Cd4SnSiO8 (F-43m) by PBE+D3(BJ) → calculated smallest valence-to-conduction band gap at the same k-point 0.593 eV
Ti4VN5 (R-3m) by GFN1-xTB (tight binding) → polycrystalline shear modulus in the Voigt-Reuss-Hill approximation 97.82 GPa, aggregate Young's modulus Y (VRH) 256.5 GPa, elastic constant C11 373.3 GPa, elastic constant C12 200.0 GPa, elastic constant C13 142.2 GPa, elastic constant C33 334.9 GPa
Zn2SnSiO6 (R3), +1.2% biaxial strain in the (0001) plane by r²SCAN → conduction-band effective mass 0.27 m_0
bismuthinite (Bi2S3) (Pnma), -1.2% biaxial strain in the (001) plane by HSE → calculated electronic band gap 1.97 eV; vs experiment: unstrained Bi2S3 (Pnma): band gap 1.3 eV (298 K)
TaHf2N3 (P-6m2) by AM05 (remark: doubtful: it includes the strain energy of another functional's geometry) → heat of formation -1.55 eV atom⁻¹
Li5ScN2Te (P4/mmm) by DFT-LDA → polycrystalline shear modulus in the Voigt-Reuss-Hill approximation 35.56 GPa, aggregate Young's modulus Y (VRH) 88.22 GPa, elastic constant C11 105.8 GPa, elastic constant C12 34.07 GPa, elastic constant C13 18.62 GPa, elastic constant C33 159.5 GPa
Sc2GeSb2Se7 (P-3m1), +1.5% biaxial strain in the (0001) plane, other dimensions held by HSE → calculated smallest valence-to-conduction band gap at the same k-point 0.844 eV
InGa2Al2P5 (Imm2), -1.2% biaxial strain in the (010) plane by PET-OMat-S (machine-learned potential) → strain energy 2.979 meV/atom, average in-plane stress (tensile positive) -1.870 GPa
CuGa5Se8 (F-43m), on the lattice of CuAl5Se8 by optB88-vdW → mean density of states in a window of roughly ±0.4 eV centred on EF 0.242 states/eV per atom
ordered MoSe1.75S0.25, freestanding sheet by GGA-PBEsol → conduction-band effective mass 0.68 m_0
ordered Sc0.625Al0.375N (P3m1) by PET-MAD-S 1.6 (machine-learned potential) → K0 167 GPa
Fe2Pt3MnNi2 (Pmm2) by SevenNet-0 (machine-learned potential) (remark: not the ground state) → polycrystalline shear modulus in the Voigt-Reuss-Hill approximation 42.96 GPa, aggregate Young's modulus Y (VRH) 115.3 GPa, Poisson's ratio (Voigt–Reuss–Hill average) 0.341, polycrystalline longitudinal elastic wave velocity vl 3.620 km s⁻¹, transverse sound velocity vt of the polycrystalline aggregate 1.777 km s⁻¹, elastic Debye temperature θD 251.0 K